Computed values

- IrSc2Mg in #123: LDA atomic volume 19.3 Å³/atom
- SnPbK2GeS4 in #8: PET-MAD-S 1.6 (machine-learned potential) (remark: without LO-TO splitting) ω_max(Γ) 311 1/cm
- Li2CN2 in I4/mmm, +0.5% biaxial strain in the (001) plane: LDA softest optical mode frequency at q = 0 (negative if unstable) 294.5 1/cm, orientationally averaged electronic relative permittivity ε_r,∞ 2.826, mean long-wavelength refractive index 1.681, optical birefringence (extraordinary minus ordinary) 0.460
- GaKCs2F6 in #225, ε_[001] = +2%, uniaxial: HSE06 atomic volume 18.8 Å³/atom